Simulation summary

compound  space group  system  theory  remark  result  experiment
tetragonal NbN  I4$_{1}$md, tetragonal  Ge$_{\mathrm{N}}$, doped with 5.56% germanium  DFT (LDA)  -  unit cell dimension a 2.901 angstrom; unit-cell parameter c 10.31 angstrom; average of the 6 shortest interatomic distances from the doping site 2.373 angstrom; per-atom volume change ΔV/V$_{0}$ 3.269 %  -
MgSnS2  P4/mmm  (110) surface, 11.2 Å film  DFT-PBEsol  -  E$_{vac}$ − E$_{VBM}$ 3.54 eV  -
trigonal TiHfNbC$_{3}$  P3m1, trigonal  neutral C$_{\mathrm{i}}$, 24 atoms per supercell, pure elements as reference  DFT-PBEsol  -  energy of formation 4.20 eV  -
BeCl2  P-3m1  sheet, 4 layers  PBE+D3(BJ)  -  ⟨d$_{NN}$⟩ 2.249 angstrom; vertical distance between the top and bottom atoms 19.77 angstrom  -
rhombohedral PbSnSSe  R3m, rhombohedral  -  DFT-PBEsol  -  average volume per atom 25.9 Å³ per atom  -
ZnSiCS  R3m  -  DFT-HSE06  -  calculated energy band gap 1.83 eV  -
hexagonal ordered W$_{0.5}$Mo$_{0.5}$SeTe  P-6m2, hexagonal  neutral V$_{\mathrm{Se}}$, (0001) biaxial strain ε = -0.75% (indexed on the ordered crystal's axes), 24 atoms per cell, elemental reference states  r2SCAN+rVV10  doubtful: it includes the strain energy of another functional's geometry  energy of formation 3.43 eV  -
monoclinic MgSiO$_{3}$  C2/m, monoclinic  Cl$_{\mathrm{O}}$ (site 2 of 3), site fraction 1/18  WC  doubtful: it includes the strain energy of another functional's geometry  substitution energy 5.82 eV  -
orthorhombic ordered Mg$_{0.6}$Zn$_{0.4}$O  Immm, orthorhombic  (010) facet, 4.2 Å thin film  DFT (LDA)  -  conduction band minimum below the vacuum level 3.07 eV  -
monoclinic PdNiGeSi  P2$_{1}$, monoclinic  -  DFT-r2SCAN  -  unit cell dimension a 4.561 angstrom; unit-cell parameter b 4.383 angstrom; unit-cell parameter c 5.686 angstrom  -
B1 AlP  -  -  DFT-PBE  -  D(E) averaged from about 0.4 eV below to about 0.4 eV above E$_{F}$ 0.322 states/eV per atom  -
rock-salt MgSe  -  -  DFT-HSE06  -  calculated energy band gap 2.61 eV  MgSe (zinc blende, F-43m): band gap 4.05 eV (300 K)
tetragonal YInGa$_{2}$N$_{4}$  I-4, tetragonal  Hf$_{\mathrm{Y}}$, site fraction 1/4  DFT-PBEsol  -  calculated widest gap in the density of states around E$_{F}$ 1.301 eV; calculated highest occupied to lowest unoccupied eigenvalue gap 0.000 eV  -
Al$_{4}$Ga$_{2}$Se$_{5}$S  -  two-dimensional (2D) nanosheet  DFT-PBEsol  doubtful: the cell and its end members may not have kept one structure  alloy formation energy referenced to the corresponding Al$_{6}$Se$_{5}$S and Ga$_{6}$Se$_{5}$S sheets -9.022 meV per atom  -
cubic Cr$_{3}$Ge  Pm-3n, cubic  -  DFT-PBEsol  -  unit cell dimension a 4.528 angstrom  a = 4.632 Å (A15)
tetragonal PdS  -  As$_{\mathrm{S}}$, site fraction 1/16  DFT-PBEsol  -  unit cell dimension a 6.403 angstrom; unit-cell parameter c 6.630 angstrom; average of the 4 shortest interatomic distances from the doping site 2.407 angstrom; per-atom volume change ΔV/V$_{0}$ 0.795 %  -
chalcopyrite CuGaSe$_{2}$  I-42d, tetragonal  (110) facet, 6.0 Å thin film  DFT-PBE  -  calculated lowest direct bandgap 1.025 eV  bulk CuGaSe2 (chalcopyrite, I-42d): band gap 1.73 eV (low temperature)
tetragonal ordered Si$_{1.5}$Ge$_{0.5}$C  I-4m2, tetragonal  (100) facet, 4.9 Å thin film  DFT-PBE  -  ⟨d$_{NN}$⟩ 1.961 angstrom; film thickness (nucleus to nucleus) 4.674 angstrom; shortest interatomic distance 1.833 angstrom  -
rhombohedral ordered Cd$_{0.6}$Hg$_{0.4}$S  R3m, rhombohedral  neutral V$_{\mathrm{Cd}}$ (site 3 of 3), 30-atom simulation cell  DFT-HSE06  doubtful  calculated widest gap in the density of states around E$_{F}$ 1.119 eV; net magnetic moment of the simulation cell (spin only) 0.500 μB; maximum local spin moment 0.110 μB  -
rhombohedral ordered In$_{0.6}$Al$_{0.4}$As$_{0.4}$Sb$_{0.6}$  R3m, rhombohedral  (11-20) facet, 6.7 Å thin film  PET-MAD-S 1.6 (machine-learned potential)  -  surface energy 0.55 J/m^2  -
orthorhombic Mg$_{6}$SiGe$_{2}$  Immm, orthorhombic  (001) facet, 20.2 Å thin film  DFT-r2SCAN  -  conduction band minimum below the vacuum level 3.55 eV  -
Al2O3  -  (0001) film, about 9 Å thick, with V for the outermost Al  DFT-PBEsol  -  D(E) averaged from about 0.2 eV below to about 0.2 eV above E$_{F}$ 0.510 states/eV per atom; spin polarization ratio near the Fermi energy 100 %  -
Fe2CoNi  P4/mmm  -  MACE-MPA-0 (machine-learned potential)  -  average volume per atom 11.5 Å³ per atom  -
cubic NiCu$_{2}$  Fm-3m, cubic  (111) facet, 9.5 Å thin film  DFT (LDA)  doubtful: it includes the strain energy of another functional's geometry  surface energy 1.36 J/m^2  -
hexagonal Cu$_{6}$GaSn  P-6m2, hexagonal  -  optB86b-vdW  -  D(E) averaged from about 0.4 eV below to about 0.4 eV above E$_{F}$ 0.302 states/eV per atom  -
tetragonal LaScSb  I4/mmm, tetragonal  (100) facet, 6.7 Å thin film  DFT-PBE  -  workfunction 2.50 eV  -
zinc-blende HgTe  -  (110) facet, 13.8 Å thin film  r2SCAN+D4  -  E$_{vac}$ − E$_{VBM}$ 4.99 eV  HgTe (F-43m): ionisation energy 5.5 eV (photoelectric threshold)
NiCuSb2  P-3m1  (10-10) surface, 10.5 Å film  AM05  -  D(E) averaged from about 0.2 eV below to about 0.2 eV above E$_{F}$ 0.494 states/eV per atom  -
PbHgTe2  R3m  sheet, 1 layer  SCAN  -  conduction band minimum below the vacuum level 4.86 eV  -
tetragonal LaCo$_{2}$Ge$_{2}$  I4/mmm, tetragonal  Gd$_{\mathrm{La}}$, site fraction 1/5  DFT-PBEsol  -  substitution energy -0.11 eV  -
LiTi3S6  P-3m1  -  PBE+D3(BJ)  -  D(E) averaged from about 0.4 eV below to about 0.4 eV above E$_{F}$ 0.351 states/eV per atom  -
rhombohedral BiSbSe$_{3}$  R3m, rhombohedral  -  PET-OMat-S+D3(BJ) (machine-learned potential)  -  VRH shear modulus G 19.34 GPa; E$_{VRH}$ 49.84 GPa; elastic constant C$_{11}$ 76.98 GPa; elastic constant C$_{12}$ 24.88 GPa; elastic constant C$_{13}$ 26.59 GPa; elastic constant C$_{33}$ 49.66 GPa  -